Simulation summary

InKP2S6 [Imm2] was studied in MS2 (remark: doubtful: it includes the strain energy of another functional's geometry), where its energy of mixing from InPS3 and KPS3 in the Immm structure equals -1.786 meV/atom.